Computed values

| Formula | Space group | Case | Theory | Remark | Result |
|---|---|---|---|---|---|
| Ba2InTaO6 | Fm-3m | Ta on In's site | r2SCAN with HSE06 band edges | further charges may be stable | (3-/4-) level's depth below the conduction band minimum 0.34 eV |
| Al4BaO7 | #31 | barium self-interstitial | r2SCAN with HSE06 band edges | further charges may be stable | (2+/+) level's depth below the conduction band minimum 0.82 eV |
| TiGeO4 | #65 | titanium self-interstitial | r2SCAN with HSE06 band edges | further charges may be stable | (4+/3+) level's depth below the conduction band minimum 0.31 eV |
| BiVO4 | Pbcn | interstitial V | r2SCAN with HSE06 band edges | further charges may be stable | (2+/+) level's depth below the conduction band minimum 0.73 eV |
| AlCu2BS4 | #82 | gadolinium substitutional on copper, Wyckoff position 2c at (0, 0.5, 0.25) | r2SCAN with HSE06 band edges | 4f levels left out | (-/2-) level's depth below the conduction band minimum 0.09 eV |
| monazite-type BiPO4 | P21/c | Fe on Bi's site | r2SCAN with HSE06 band edges | - | (-/2-) level's depth below the conduction band minimum 0.18 eV |
| AuSbO3 | C2/m | Au on Sb's site | r2SCAN with HSE06 band edges | The perfect crystal gains by a distortion that a defect or a carrier set off in another calculation, so it is probably unstable at 0 K, and these numbers are for the undistorted form | (0/-) level's depth below the conduction band minimum 0.10 eV |
| Ta9VO25 | I-4 | Cl on O's site, site 8g at 0.06 0.43 0.49 | r2SCAN with HSE06 band edges | - | (0/-) level's depth below the conduction band minimum 0.27 eV |